Crystal  System  Theory  Shortest bond from adsorbate Ru to surface Al [Å]  Shortest bond from adsorbate Ru to surface Ru [Å]  Shortest bond from adsorbate C to surface Ru [Å]  Shortest bond from adsorbate H to surface Ru [Å]  Shortest bond from adsorbate C to surface Al [Å]  Shortest bond from adsorbate O to surface Ru [Å]
Ru(dmbd)(CO)2 adsorbed on Al/Ru-terminated RuAl(110)  dmbd: 2,3-dimethylbutadiene  rev-vdW-DF2  2.59  2.68  2.10  2.01  2.32  2.24